Calculated properties

AgIn31P31I in #160 was studied in r2SCAN+rVV10, where its elastic shear modulus equals 32 GPa and its Young's modulus of elasticity equals 82 GPa.

TeSeO4 in #26 was studied in r2SCAN, where its elastic shear modulus equals 11 GPa and its Young's modulus of elasticity equals 28 GPa.